Simulation summary

| Formula | Symmetry | System | expt. | Functional | Remark | Result |
|---|---|---|---|---|---|---|
| SrCdNBr | No. 166 | - | - | r2SCAN+D3(BJ) | - | direction-averaged optical dielectric constant 5.754; long-wavelength refractive index n$_∞$ averaged over polarisation directions 2.399 |
| Ba$_2$Sb$_2$O$_2$Te$_3$ | No. 12 | - | - | r2SCAN | doubtful | direction-averaged optical dielectric constant 12.20; long-wavelength refractive index n$_∞$ averaged over polarisation directions 3.493 |
| Sr$_4$PbTe$_4$Se | No. 8 | - | - | PBEsol | - | direction-averaged optical dielectric constant 7.934; long-wavelength refractive index n$_∞$ averaged over polarisation directions 2.817 |
| Cs$_3$SeO$_4$H | No. 215 | - | - | r2SCAN+D4 | - | direction-averaged optical dielectric constant 2.595; long-wavelength refractive index n$_∞$ averaged over polarisation directions 1.611; Δn (n$_e$ − n$_o$) 0.000 |
| Ba$_2$BeN$_2$ | No. 139 | - | - | PBEsol+D3(BJ) | doubtful | direction-averaged optical dielectric constant 6.861; long-wavelength refractive index n$_∞$ averaged over polarisation directions 2.619 |
| BiSbO$_4$ | No. 88 | - | - | N12 | - | direction-averaged optical dielectric constant 5.617; long-wavelength refractive index n$_∞$ averaged over polarisation directions 2.370; Δn (n$_e$ − n$_o$) -0.036 |
| SrCaAl$_4$O$_8$ | No. 6 | - | - | PBEsol | - | direction-averaged optical dielectric constant 3.337; long-wavelength refractive index n$_∞$ averaged over polarisation directions 1.827 |
| wurtzite-stannite MgCu$_2$SiSe$_4$ | - | under uniaxial strain of -2.4% in the [010] direction | - | PBEsol | doubtful | direction-averaged optical dielectric constant 8.402; long-wavelength refractive index n$_∞$ averaged over polarisation directions 2.899 |
| BaBiPO$_6$ | No. 149 | - | - | AM05 | - | direction-averaged optical dielectric constant 4.274; long-wavelength refractive index n$_∞$ averaged over polarisation directions 2.067; Δn (n$_e$ − n$_o$) -0.399 |
| SrAu$_2$O$_2$ | No. 141 | - | - | PBEsol | doubtful | direction-averaged optical dielectric constant 7.243; long-wavelength refractive index n$_∞$ averaged over polarisation directions 2.691 |
| ZnSiO$_3$ | No. 161 | - | ZnSiO3 (amorphous): refractive index = 1.65 (at 589 nm) | r2SCAN | - | direction-averaged optical dielectric constant 3.722; long-wavelength refractive index n$_∞$ averaged over polarisation directions 1.929; Δn (n$_e$ − n$_o$) -0.026 |
| Pb$_2$AlNbO$_6$ | No. 225 | shear strain of +1.2% between the [001] and [110] directions | - | PBEsol | - | direction-averaged optical dielectric constant 6.860; long-wavelength refractive index n$_∞$ averaged over polarisation directions 2.619 |
| NaIn$_2$ClBr$_2$ | No. 139 | - | - | r2SCAN | - | direction-averaged optical dielectric constant 4.665; long-wavelength refractive index n$_∞$ averaged over polarisation directions 2.160 |
| CdAlGaSe$_3$Te | No. 1 | - | - | PBEsol | - | direction-averaged optical dielectric constant 7.650; long-wavelength refractive index n$_∞$ averaged over polarisation directions 2.766 |
| Ca$_2$Zn$_3$CdSe$_4$Te$_2$ | No. 1 | - | - | r2SCAN+D3(BJ) | - | direction-averaged optical dielectric constant 6.530; long-wavelength refractive index n$_∞$ averaged over polarisation directions 2.555 |
| Ca$_6$HfSe$_2$S$_6$ | No. 225 | - | - | r2SCAN | - | direction-averaged optical dielectric constant 4.740; long-wavelength refractive index n$_∞$ averaged over polarisation directions 2.177; Δn (n$_e$ − n$_o$) 0.000 |
| Cs$_2$Ca$_2$PAs | No. 99 | - | - | PBEsol | - | direction-averaged optical dielectric constant 6.160; long-wavelength refractive index n$_∞$ averaged over polarisation directions 2.482 |
| MgCdZn$_4$Se$_2$Te$_4$ | No. 21 | shear strain of +2.4% between the [100] and [010] directions | - | PBEsol | doubtful | direction-averaged optical dielectric constant 8.035; long-wavelength refractive index n$_∞$ averaged over polarisation directions 2.834 |
| BaAlInSe$_2$Te$_2$ | No. 40 | - | - | PBEsol | - | direction-averaged optical dielectric constant 7.060; long-wavelength refractive index n$_∞$ averaged over polarisation directions 2.657 |
| BaSe$_3$ | No. 113 | with the lattice vectors of BaTe$_3$ | - | PBEsol | doubtful | direction-averaged optical dielectric constant 7.477; long-wavelength refractive index n$_∞$ averaged over polarisation directions 2.734 |
| BeInAlTe$_2$Se$_2$ | No. 5 | - | - | PBEsol | doubtful | direction-averaged optical dielectric constant 8.405; long-wavelength refractive index n$_∞$ averaged over polarisation directions 2.899 |
| Ga5P3As2 | C2 | - | - | PBEsol | doubtful | direction-averaged optical dielectric constant 11.74; long-wavelength refractive index n$_∞$ averaged over polarisation directions 3.426 |
| K$_4$Na$_3$LiS$_2$Se$_2$ | No. 42 | - | - | r2SCAN | - | direction-averaged optical dielectric constant 3.424; long-wavelength refractive index n$_∞$ averaged over polarisation directions 1.850 |
| Ca$_2$CdZnTe$_2$Se$_2$ | No. 25 | - | - | PBEsol | doubtful | direction-averaged optical dielectric constant 6.020; long-wavelength refractive index n$_∞$ averaged over polarisation directions 2.454 |